clean ruthenium (0001) surface, tetrakis(ethylmethylamido)hafnium adsorbed on a full inhibitor layer of aniline (bound by aniline → C6H6N* + ½ H2; 1.9 per nm²), 1.57 nm² supercell by r²SCAN+rVV10 → minimum H(molecule)–Ru(surface) distance 2.70 Å, h(Hf) of the precursor above the uppermost heavy atom of the unperturbed layer 3.3 Å, net Bader charge of the adsorbed molecule -0.01 e